First-principles data

harmonic transition-state theory on RPBE//rev-vdW-DF2 run on CH3CH2C* → CH3CHC* + H* on Rh(111) finished: log10 of the rate constant of the forward reaction in s⁻¹ at 200 °C = 4.0, log10 of the rate constant of the forward reaction in s⁻¹ at 300 °C = 5.5, log10 of the rate constant of the forward reaction in s⁻¹ at 400 °C = 6.6, common logarithm of the rate constant of the back reaction in s⁻¹ per site, at 300 °C and unit coverages = 7.3
harmonic transition-state theory on optB88-vdW//rev-vdW-DF2 run on reaction Mo(Cp)* + H* → Mo* + CpH* on Mo/Si-terminated tetragonal MoSi2(110) (remark: the same calculation in rev-vdW-DF2 missed its lab check on barriers; the saddle has no imaginary mode on a rigid slab; the saddle is only one stage's, and another may be higher; DFT didn't follow the whole path) finished: log10 of the forward rate coefficient in s⁻¹ per surface site at 200 °C, for unit coverages of the reactants = -11.6, log10 of the forward rate coefficient in s⁻¹ per surface site at 300 °C, for unit coverages of the reactants = -7.5, log10 of the forward rate coefficient in s⁻¹ per surface site at 400 °C, for unit coverages of the reactants = -4.6, common logarithm of the rate constant of the back reaction in s⁻¹ per site, at 300 °C and unit coverages = 7.6
harmonic transition-state theory on RPBE//rev-vdW-DF2 run on reaction Mo(N(CH3)2)* + H* → Mo* + HN(CH3)2* on Mo(110) (remark: the saddle is only one stage's, and another may be higher; DFT didn't follow the whole path) finished: log10 of the forward rate coefficient in s⁻¹ per surface site at 200 °C, for unit coverages of the reactants = 1.0, log10 of the forward rate coefficient in s⁻¹ per surface site at 300 °C, for unit coverages of the reactants = 3.2, log10 of the forward rate coefficient in s⁻¹ per surface site at 400 °C, for unit coverages of the reactants = 4.8, common logarithm of the rate constant of the back reaction in s⁻¹ per site, at 300 °C and unit coverages = 7.6
harmonic transition-state theory on rev-vdW-DF2 run on reaction HfNBr* + H* → HfN* + HBr* on Hf/N-terminated HfN(100) (remark: this method missed its lab check on barriers; the program warned about an electronic state; freeing the products takes more than this barrier; only an estimate, as no saddle converged; a reactant or product has no intact minimum) finished: log10 of the forward rate coefficient in s⁻¹ per surface site at 200 °C, for unit coverages of the reactants = -19.1, log10 of the forward rate coefficient in s⁻¹ per surface site at 300 °C, for unit coverages of the reactants = -13.4, log10 of the forward rate coefficient in s⁻¹ per surface site at 400 °C, for unit coverages of the reactants = -9.4
harmonic transition-state theory on rev-vdW-DF2 run on the reaction Ti(Cp)* + H* → Ti* + CpH* on Al-terminated γ-TiAl(110) (remark: this method missed its lab check on barriers; only an estimate, as no saddle converged) finished: log10 of the forward rate coefficient in s⁻¹ per surface site at 200 °C, for unit coverages of the reactants = -18.7, log10 of the forward rate coefficient in s⁻¹ per surface site at 300 °C, for unit coverages of the reactants = -13.1, log10 of the forward rate coefficient in s⁻¹ per surface site at 400 °C, for unit coverages of the reactants = -9.1, common logarithm of the rate constant of the back reaction in s⁻¹ per site, at 300 °C and unit coverages = 11.3
harmonic transition-state theory on rev-vdW-DF2 run on the reaction Ir(cyclo[CH2CHCHCHCHCH])(MeCp)* → Ir(MeCp)* + cyclo[CH2CHCHCHCHCH]* on Ir(111) (remark: this method missed its lab check on barriers; the barrier may be far too high, as the path may not begin at the reactant's lowest pose) finished: log10 of the rate constant of the forward reaction in s⁻¹ at 200 °C = 6.1, log10 of the rate constant of the forward reaction in s⁻¹ at 300 °C = 7.5, log10 of the rate constant of the forward reaction in s⁻¹ at 400 °C = 8.5, common logarithm of the rate constant of the back reaction in s⁻¹ per site, at 300 °C and unit coverages = -1.1
harmonic transition-state theory on rev-vdW-DF2 run on acac ligand detachment from Ru(acac)3* to give Ru(acac)2* + acac* on Ru(0001) with H preadsorbed at 5.0 × 10¹⁴ atoms/cm², 1.59 nm² cell, acac: acetylacetonate (remark: this method missed its lab check on clean surfaces' barriers; the search may have missed a lower arrangement of the layer; DFT didn't follow the whole path; may be too fast, as any rise to the separated fragments isn't counted) finished: log10 of the rate constant of the forward reaction in s⁻¹ at 200 °C = 9.8, log10 of the rate constant of the forward reaction in s⁻¹ at 300 °C = 10.3, log10 of the rate constant of the forward reaction in s⁻¹ at 400 °C = 10.6
harmonic transition-state theory on rev-vdW-DF2 run on IrCl* dissociation into Ir* + Cl* over Si-terminated IrSi(011) (axis order b < a < c) (remark: this method missed its lab check on barriers) finished: log10 of the rate constant of the forward reaction in s⁻¹ at 200 °C = 8.8, log10 of the rate constant of the forward reaction in s⁻¹ at 300 °C = 9.4, log10 of the rate constant of the forward reaction in s⁻¹ at 400 °C = 9.8, common logarithm of the rate constant of the back reaction in s⁻¹ per site, at 300 °C and unit coverages = 10.2
harmonic transition-state theory on r²SCAN+rVV10//rev-vdW-DF2 run on the reaction WCl5* + Si* → WCl4* + SiCl* on Si-terminated tetragonal WSi2(112) (remark: the same calculation in rev-vdW-DF2 missed its lab check on barriers; a lower path, on which other bonds change too, may exist; a reactant or product has no intact minimum) finished: log10 of the forward rate coefficient in s⁻¹ per surface site at 200 °C, for unit coverages of the reactants = 1.7, log10 of the forward rate coefficient in s⁻¹ per surface site at 300 °C, for unit coverages of the reactants = 3.6, log10 of the forward rate coefficient in s⁻¹ per surface site at 400 °C, for unit coverages of the reactants = 5.0
harmonic transition-state theory on rev-vdW-DF2 run on Cl abstraction from adsorbed SiCl3OC(CH3)(CHC(CH3)(O)), giving SiCl2OC(CH3)(CHC(CH3)(O))* + Cl*, on Si-terminated CoSi2(111) (remark: this method missed its lab check on barriers; a lower, chelated state may have been missed) finished: log10 of the rate constant of the forward reaction in s⁻¹ at 200 °C = 1.8, log10 of the rate constant of the forward reaction in s⁻¹ at 300 °C = 3.7, log10 of the rate constant of the forward reaction in s⁻¹ at 400 °C = 5.0
harmonic transition-state theory on optB88-vdW//rev-vdW-DF2 run on Br loss from TiBr4* to give TiBr3* and Br* on Si-terminated C49-TiSi2(021) (a axis shortest, b axis longest) (remark: the same calculation in rev-vdW-DF2 missed its lab check on barriers; DFT didn't follow the whole path) finished: log10 of the rate constant of the forward reaction in s⁻¹ at 200 °C = 11.6, log10 of the rate constant of the forward reaction in s⁻¹ at 300 °C = 11.8, log10 of the rate constant of the forward reaction in s⁻¹ at 400 °C = 11.8, log10 of the reactive uptake coefficient per gas-surface collision at T = 300 °C = -0.1
harmonic transition-state theory on r²SCAN+rVV10//rev-vdW-DF2 run on the reaction CH3NCH2* → CH2NCH2* + H* on Ni-terminated δ-Ni2Si(100) (axes b < a < c) (remark: the same calculation in rev-vdW-DF2 missed its lab check on barriers) finished: log10 of the rate constant of the forward reaction in s⁻¹ at 200 °C = 6.4, log10 of the rate constant of the forward reaction in s⁻¹ at 300 °C = 7.3, log10 of the rate constant of the forward reaction in s⁻¹ at 400 °C = 7.9, common logarithm of the rate constant of the back reaction in s⁻¹ per site, at 300 °C and unit coverages = 9.8, log10 of the reactive uptake coefficient per gas-surface collision at T = 300 °C = 0.0
harmonic transition-state theory on r²SCAN+rVV10//rev-vdW-DF2 run on dissociation of adsorbed SiHN(CH3)2 into adsorbed N(CH3)2 and SiH on the Si-terminated Mo3Si(110) surface (remark: the same calculation in rev-vdW-DF2 missed its lab check on barriers) finished: log10 of the rate constant of the forward reaction in s⁻¹ at 200 °C = 9.1, log10 of the rate constant of the forward reaction in s⁻¹ at 300 °C = 10.0, log10 of the rate constant of the forward reaction in s⁻¹ at 400 °C = 10.6, common logarithm of the rate constant of the back reaction in s⁻¹ per site, at 300 °C and unit coverages = 10.5